Calculated properties

compound; method; remark; result
hexagonal TaS₂(0001) on top of tetragonal Sr₃SiO₅(101); r2SCAN+rVV10; this method failed a lab check: work of separation; work of separation W_sep 0.91 J m-2
cubic GaSb(110) on top of tetragonal InGaSb₂(100) [zincblende (110)], fit 3; r2SCAN+rVV10; -; "ideal work of separation 0.79 J m-2; closest approach of atoms across the junction 2.48 angstrom; potential energy step across the interfacial dipole layer 0.01 eV"
orthorhombic ZnGeN₂(010) on top of orthorhombic BiGaO₃(001); r2SCAN+rVV10; -; "work of separation W_sep 1.98 J m-2; d_min (film–substrate) 1.80 angstrom; dipole potential step across the interface -0.51 eV"
Ti₃C₂Cl₂/1L Bi₂Se₃; r2SCAN+rVV10 with HSE06 band edges; this method failed a lab check: a barrier's change between two contacts, against spectra; Schottky barrier Φp 1.546 eV